Relaxed structures from a DFT study of a Si dangling bond (backed by three Si, a centre of the Pb family) near the interface of SiO2 on Si(001) (model 2)

They can include metastable forms and reference structures, such as a clean host or a free molecule. Learned potentials proposed many of the starting structures, and made any amorphous part.

A reaction's end (H6O84Si167), relaxed in r2SCAN:
257
Lattice="12.1738 0 0 0 12.1738 0 0.0833 -0.0539 29.9199" pbc="T T T"
H 12.127 8.181 0.048
Si 9.071 6.952 0.204
Si 7.026 10.748 0.531
Si 4.109 5.25 0.663
O 7.855 7.935 0.66
Si 0.938 0.408 0.812
O 8.609 5.576 0.923
H 3.53 1.234 1.119
Si 10.065 3.01 1.089
O 3.868 6.802 1.052
Si 11.169 7.757 1.084
O 2.05 11.423 1.138
Si 4.916 1.762 1.217
Si 0.029 4.097 1.211
Si 10.913 11.644 1.254
Si 7.32 8.845 1.936
O 2.993 9.102 1.88
Si 6.152 0.055 2.207
Si 8.739 4.593 2.228
Si 1.139 2.336 2.29
Si 4.741 3.761 2.366
Si 3.546 7.652 2.409
Si 2.519 10.566 2.45
Si 9.927 1.151 2.479
Si 12.062 6.069 2.454
Si 11 9.655 2.459
Si 6.744 4.275 3.53
Si 5.594 8.002 3.502
Si 7.935 0.663 3.63
Si 9.038 9.19 3.614
Si 4.359 11.498 3.611
Si 2.962 3.005 3.675
Si 1.802 6.677 3.698
Si 10.282 5.46 3.814
Si 0.642 10.223 3.823
Si 11.655 1.814 3.87
Si 6.137 6.128 4.892
Si 3.685 1.165 4.972
Si 7.316 2.481 4.986
Si 2.398 4.84 5.046
Si 9.648 7.351 5.036
Si 4.946 9.715 5.012
Si 8.5 10.996 5.011
Si 0.057 12.107 5.124
Si 10.98 3.658 5.151
Si 1.229 8.43 5.163
Si 5.496 1.832 6.346
Si 4.298 5.481 6.303
Si 1.902 0.563 6.414
Si 9.121 3.037 6.422
Si 7.868 6.703 6.397
Si 11.508 7.888 6.428
Si 3.111 9.094 6.399
Si 6.714 10.362 6.399
Si 10.344 11.541 6.398
Si 0.624 4.272 6.48
Si 6.106 0.014 7.735
Si 4.892 3.663 7.712
Si 3.689 7.272 7.743
Si 9.749 1.195 7.757
Si 1.259 2.4 7.765
Si 8.512 4.876 7.762
Si 12.149 6.089 7.813
Si 7.296 8.532 7.757
Si 10.948 9.73 7.776
Si 2.493 10.919 7.771
Si 7.932 0.586 9.107
Si 11.594 1.78 9.114
Si 3.076 3.041 9.108
Si 6.699 4.253 9.122
Si 1.838 6.715 9.116
Si 5.485 7.917 9.118
Si 9.12 9.121 9.121
Si 0.631 10.332 9.112
Si 4.303 11.573 9.117
Si 10.329 5.463 9.157
Si 3.676 1.209 10.485
Si 7.298 2.391 10.461
Si 10.954 3.597 10.465
Si 2.449 4.875 10.451
Si 6.115 6.106 10.471
Si 9.742 7.324 10.493
Si 1.235 8.534 10.505
Si 4.896 9.754 10.476
Si 8.538 10.947 10.487
Si 0.035 12.136 10.507
Si 9.124 2.959 11.815
Si 0.612 4.248 11.789
Si 4.285 5.487 11.801
Si 3.074 9.173 11.841
Si 6.71 10.373 11.842
Si 1.871 0.572 11.872
Si 5.492 1.798 11.858
Si 7.927 6.737 11.853
Si 11.558 7.944 11.867
Si 10.377 11.504 11.865
Si 8.513 4.827 13.09
Si 12.135 6.067 13.135
Si 3.701 7.33 13.135
Si 9.716 1.125 13.208
Si 1.264 2.445 13.151
Si 4.901 3.664 13.158
Si 7.366 8.61 13.225
Si 11.005 9.743 13.335
Si 2.489 10.937 13.309
Si 6.035 12.134 13.257
Si 1.819 6.725 14.38
Si 11.591 1.796 14.458
Si 3.105 3.023 14.512
Si 6.734 4.283 14.503
Si 10.281 5.417 14.47
Si 5.527 7.96 14.509
Si 7.866 0.53 14.592
Si 9.157 9.172 14.717
Si 0.681 10.339 14.732
Si 4.28 11.514 14.759
Si 2.542 4.962 15.697
Si 7.367 2.463 15.828
Si 10.99 3.596 15.801
Si 6.356 6.203 15.813
Si 0.43 0.253 15.895
Si 9.411 7.109 15.871
Si 3.623 1.263 15.995
Si 1.181 8.345 15.965
Si 4.841 9.561 16.109
Si 8.412 10.978 16.164
O 7.876 6.65 16.432
H 11.197 12.123 16.832
Si 0.622 4.476 16.988
Si 4.23 6.015 17.03
Si 11.495 7.301 17.118
Si 5.547 1.97 17.183
Si 9.291 2.681 17.183
Si 3.215 8.204 17.291
Si 9.789 0.332 17.453
Si 1.945 0.75 17.569
O 12.131 5.872 17.6
Si 6.709 9.928 17.555
O 5.327 3.307 18.089
O 6.05 0.82 18.214
Si 1.484 2.935 18.476
O 11.332 8.139 18.496
O 9.076 3.461 18.632
Si 4.272 4.377 18.698
O 3.005 8.505 18.896
O 2.895 3.589 19.025
Si 5.989 11.597 19.014
O 9.832 10.159 19.226
Si 7.29 8.363 19.348
O 8.843 7.808 19.401
O 6.258 7.102 19.508
Si 10.234 8.636 19.547
O 4.493 11.384 19.601
Si 10.364 11.648 19.561
O 0.501 2.87 19.779
O 11.953 11.687 19.91
O 4.877 4.916 20.1
Si 8.891 3.217 20.229
O 7.007 11.7 20.278
O 7.89 1.97 20.445
Si 2.941 8.316 20.504
H 7.096 9.188 20.562
Si 5.375 6.344 20.659
O 2.279 0.005 20.781
O 9.549 -0.01 20.862
O 10.314 2.838 20.886
O 1.442 7.898 20.948
O 8.258 4.489 21.008
O 4.071 7.253 21.002
O 10.975 8.651 20.972
Si 3.62 11.273 20.952
Si 8.015 0.489 21.084
Si 11.897 2.727 21.172
O 3.245 9.729 21.211
Si 0.714 12.092 21.19
Si 12.194 7.894 21.723
O 0.147 1.299 21.801
O 11.703 6.36 21.793
O 6.305 5.982 21.945
O 4.516 11.749 22.203
O 0.092 3.838 22.267
Si 7.338 4.78 22.324
O 0.644 10.951 22.306
H 7.72 0.462 22.517
O 6.594 3.398 22.758
Si 12 5.27 22.934
O 0.107 8.604 23.187
O 8.237 5.227 23.601
Si 12.214 10.18 23.572
O 1.15 5.763 23.698
Si 4.576 0.01 23.752
O 4.953 1.574 23.76
O 10.704 10.725 23.796
O 10.812 5.29 24.013
Si 6.107 2.632 24.104
O 3.124 11.909 24.413
Si 9.424 4.781 24.617
O 5.693 11.382 24.588
O 9.539 3.165 24.716
O 7.32 1.839 24.847
O 8.193 10.643 24.754
O 6.319 8.872 24.941
O 0.958 10.467 24.883
O 3.232 5.215 25.011
O 5.606 6.348 24.957
Si 9.714 11.087 25.023
O 5.486 3.74 25.09
O 9.662 0.53 25.226
Si 1.646 5.394 25.176
Si 6.712 10.39 25.328
Si 8.831 1.907 25.44
Si 4.738 5.095 25.501
Si 2.382 10.966 25.488
O 0.971 3.968 25.599
Si 6.05 7.598 25.878
O 3.321 9.703 25.87
O 9.212 5.447 26.08
O 1.268 6.615 26.177
O 10.283 10.172 26.228
O 2.919 2.452 26.538
O 7.387 7.245 26.715
O 0.456 1.548 26.809
Si 1.383 2.903 26.756
O 4.863 7.906 26.931
O 2.149 11.741 26.884
O 8.78 2.232 27.02
O 6.655 10.546 26.959
O 4.723 5.159 27.118
H 3.629 2.64 27.163
Si 8.281 6.022 27.272
Si 3.731 8.994 27.277
O 12.011 8.497 27.484
Si 1.087 7.426 27.571
Si 11.12 9.868 27.565
Si 0.9 0.223 27.665
O 7.303 4.814 27.755
O 11.999 11.205 27.84
O 2.421 8.292 27.911
O 5.432 2.916 28.075
O 1.153 3.686 28.136
Si 5.769 4.509 28.149
O 5.499 0.295 28.261
O 4.411 10.054 28.311
Si 5.827 10.868 28.345
O 9.284 0.148 28.491
Si 8.879 1.718 28.533
O 9.155 6.591 28.517
O 0.92 6.274 28.717
O 10.004 9.78 28.764
Si 5.863 1.674 29.037
O 1.271 0.737 29.16
O 7.458 1.817 29.291
Si 1.314 4.785 29.288
O 9.88 2.644 29.398
O 5.495 5.125 29.609
Si 9.393 11.091 29.581
O 2.884 4.723 29.746

A reaction's end (H6O84Si167), relaxed in HSE06:
257
Lattice="12.1738 0 0 0 12.1738 0 0.0833 -0.0539 29.9199" pbc="T T T"
H 12.095 8.157 0.068
Si 9.043 6.94 0.225
Si 7.031 10.743 0.552
Si 4.102 5.249 0.677
O 7.83 7.92 0.685
Si 0.927 0.406 0.837
O 8.593 5.567 0.948
Si 10.05 3.007 1.11
O 3.881 6.796 1.083
Si 11.139 7.746 1.108
H 3.521 1.223 1.162
Si 4.908 1.751 1.239
Si 0.009 4.097 1.235
O 2.039 11.427 1.166
Si 10.908 11.638 1.283
O 2.98 9.097 1.9
Si 7.307 8.84 1.955
Si 6.149 0.046 2.224
Si 1.124 2.336 2.306
Si 8.729 4.587 2.252
Si 4.736 3.755 2.376
Si 3.537 7.651 2.428
Si 9.917 1.146 2.497
Si 12.039 6.066 2.479
Si 10.986 9.647 2.481
Si 2.509 10.56 2.467
Si 6.731 4.269 3.545
Si 5.581 8.005 3.519
Si 7.925 0.658 3.646
Si 9.023 9.185 3.63
Si 4.352 11.492 3.621
Si 2.952 3.003 3.681
Si 1.786 6.675 3.709
Si 10.264 5.456 3.836
Si 0.631 10.216 3.837
Si 11.643 1.812 3.883
Si 6.122 6.125 4.899
Si 3.673 1.161 4.974
Si 7.301 2.474 4.996
Si 4.933 9.714 5.025
Si 8.485 10.991 5.023
Si 2.383 4.835 5.05
Si 9.629 7.349 5.051
Si 0.043 12.102 5.131
Si 10.964 3.652 5.165
Si 1.215 8.425 5.175
Si 4.282 5.477 6.305
Si 1.89 0.56 6.415
Si 5.479 1.826 6.351
Si 9.104 3.03 6.428
Si 7.846 6.701 6.405
Si 11.492 7.883 6.434
Si 3.097 9.09 6.405
Si 6.699 10.358 6.408
Si 10.33 11.534 6.402
Si 0.611 4.267 6.486
Si 6.089 0.009 7.736
Si 4.873 3.657 7.711
Si 3.674 7.267 7.742
Si 9.733 1.187 7.756
Si 1.245 2.394 7.766
Si 8.489 4.871 7.759
Si 12.134 6.084 7.814
Si 7.272 8.528 7.766
Si 10.928 9.724 7.78
Si 2.475 10.916 7.77
Si 7.916 0.578 9.102
Si 11.578 1.773 9.108
Si 3.061 3.034 9.109
Si 6.677 4.248 9.117
Si 10.305 5.46 9.144
Si 1.826 6.71 9.112
Si 5.459 7.914 9.127
Si 9.098 9.117 9.122
Si 0.613 10.327 9.106
Si 4.286 11.566 9.113
Si 7.283 2.385 10.447
Si 10.929 3.596 10.443
Si 2.437 4.871 10.447
Si 3.658 1.196 10.481
Si 6.095 6.098 10.468
Si 9.721 7.315 10.483
Si 1.216 8.528 10.493
Si 4.864 9.753 10.482
Si 8.516 10.943 10.486
Si 12.184 12.127 10.498
Si 5.482 1.782 11.843
Si 9.107 2.951 11.793
Si 0.583 4.254 11.758
Si 4.27 5.483 11.806
Si 7.906 6.73 11.843
Si 11.538 7.939 11.845
Si 3.036 9.175 11.846
Si 6.684 10.368 11.838
Si 1.848 0.557 11.857
Si 10.355 11.494 11.859
Si 1.209 2.438 13.093
Si 4.905 3.644 13.142
Si 8.507 4.818 13.069
Si 12.121 6.068 13.112
Si 3.682 7.335 13.133
Si 9.701 1.128 13.188
Si 7.349 8.603 13.209
Si 10.981 9.721 13.316
Si 2.402 10.921 13.324
Si 6.009 12.128 13.258
Si 11.592 1.757 14.433
Si 3.05 3.052 14.426
Si 10.279 5.409 14.445
Si 1.794 6.738 14.367
Si 6.737 4.274 14.494
Si 5.514 7.969 14.497
Si 7.868 0.481 14.577
Si 9.136 9.159 14.69
Si 4.233 11.482 14.728
Si 0.589 10.347 14.77
Si 11.028 3.59 15.742
Si 2.546 4.972 15.655
Si 3.247 1.178 15.822
Si 7.513 2.462 15.775
Si 6.362 6.208 15.784
Si 9.41 7.099 15.841
Si 0.049 0.162 16.028
Si 1.151 8.341 15.968
Si 4.845 9.568 16.116
Si 8.505 10.977 16.155
O 7.874 6.646 16.403
H 4.545 1.811 16.609
Si 0.652 4.446 16.939
Si 4.239 6.014 16.977
Si 11.486 7.251 17.116
Si 10.147 0.266 17.222
Si 9.431 2.597 17.151
Si 3.207 8.196 17.275
Si 5.905 2.13 17.36
O 12.135 5.819 17.55
Si 6.744 9.966 17.535
Si 1.805 0.669 17.552
O 5.556 3.45 18.189
O 6.085 0.866 18.297
Si 1.525 2.898 18.42
O 11.299 7.99 18.539
O 9.105 3.37 18.587
Si 4.315 4.408 18.669
O 3.028 3.449 18.833
O 3.015 8.452 18.887
Si 6.055 11.603 19.047
O 9.968 10.15 19.109
Si 7.25 8.398 19.358
Si 10.532 11.641 19.383
O 6.24 7.113 19.494
O 8.807 7.885 19.463
Si 10.243 8.633 19.547
O 4.566 11.406 19.64
O 0.634 2.984 19.788
O 12.089 11.672 19.863
O 4.752 4.99 20.108
Si 8.948 3.208 20.197
O 7.103 11.687 20.279
O 7.965 1.963 20.486
Si 2.942 8.329 20.5
O 9.684 0.025 20.647
H 6.984 9.215 20.564
Si 5.361 6.376 20.662
O 2.351 0.059 20.814
O 10.397 2.908 20.822
O 1.45 7.903 20.948
Si 8.174 0.457 21.028
O 8.282 4.476 20.961
O 4.098 7.319 21.047
O 10.984 8.675 20.971
Si 3.661 11.289 20.968
Si 11.971 2.79 21.138
O 3.219 9.761 21.163
Si 0.774 12.127 21.17
O 0.19 1.344 21.734
Si 12.203 7.924 21.725
O 11.708 6.396 21.827
O 6.325 5.96 21.902
O 4.553 11.69 22.245
O 0.125 3.875 22.271
Si 7.364 4.764 22.28
O 0.66 11.025 22.318
H 7.993 0.356 22.477
O 6.609 3.393 22.723
Si 12.007 5.294 22.953
O 0.132 8.66 23.172
O 8.258 5.204 23.562
Si 12.235 10.23 23.567
O 4.986 1.563 23.733
O 1.144 5.786 23.734
Si 4.611 0.001 23.776
O 10.72 10.753 23.808
O 10.813 5.29 24.023
Si 6.121 2.641 24.073
O 3.165 11.925 24.452
Si 9.422 4.788 24.616
O 5.728 11.396 24.627
O 7.332 1.869 24.834
O 9.55 3.178 24.754
O 8.214 10.628 24.79
O 0.978 10.506 24.877
O 5.477 3.752 25.038
O 3.228 5.226 25.023
O 5.601 6.359 24.955
O 6.325 8.877 24.97
Si 9.73 11.096 25.038
O 9.654 0.537 25.235
Si 1.646 5.406 25.204
Si 6.732 10.388 25.362
Si 8.832 1.916 25.454
Si 4.74 5.097 25.486
Si 2.392 10.99 25.508
O 0.974 3.982 25.631
Si 6.036 7.598 25.891
O 3.308 9.719 25.905
O 9.179 5.468 26.069
O 1.272 6.621 26.21
O 10.313 10.189 26.239
O 2.905 2.455 26.574
O 7.358 7.236 26.744
O 0.448 1.564 26.846
Si 1.375 2.915 26.787
O 4.838 7.9 26.929
O 2.143 11.766 26.899
O 8.764 2.214 27.037
O 6.666 10.542 26.99
O 4.74 5.139 27.101
H 3.617 2.646 27.189
Si 8.263 6.018 27.284
Si 3.725 8.995 27.298
O 12.018 8.509 27.511
Si 1.086 7.433 27.599
Si 11.129 9.88 27.585
Si 0.899 0.236 27.691
O 7.299 4.801 27.769
O 2.421 8.294 27.939
O 12.006 11.213 27.869
O 5.42 2.906 28.095
O 1.148 3.699 28.165
Si 5.764 4.496 28.153
O 5.487 0.281 28.289
O 4.426 10.034 28.335
Si 5.831 10.86 28.37
O 9.285 0.155 28.529
O 9.13 6.58 28.537
Si 8.865 1.717 28.554
O 0.91 6.284 28.743
O 10.007 9.792 28.774
Si 5.849 1.662 29.055
O 1.264 0.738 29.189
O 7.441 1.804 29.304
Si 1.297 4.796 29.316
O 9.851 2.652 29.423
O 5.469 5.119 29.603
Si 9.395 11.092 29.604
O 2.858 4.738 29.791
